DFT results

We ran r²SCAN on a defect pair of N substituting for O and Zr substituting for Al (N_O–Zr_Al) in sapphire (alumina) (most stable configuration of each charge state) (remark: the supercell may bias an open shell's anisotropy; not checked against measurements) and found that its min eig(P_ij), elastic dipole tensor, q = +1, E_F − E_VBM = 0 (positive for expansion) is 16.8 eV, its elastic dipole tensor, middle principal component, q = +1, E_F at VBM, positive if the defect expands the lattice is 19.8 eV and its highest elastic dipole principal value for the defect with charge +1, Fermi level at the top of the valence band (expansion positive) is 23.7 eV.
We ran r²SCAN+rVV10 on antipolar orthorhombic (Pbca) HfO2 with Y on 6.25% of the cation sites and H on 3.12% of the anion sites (stress-free, one quasi-random Hf30Y2O62H2 cell) (remark: not checked against measurements) and found that its pseudocubic short-axis length is 5.005 Å, its intermediate pseudocubic lattice parameter is 5.068 Å and its longest edge of the pseudocubic cell is 5.229 Å.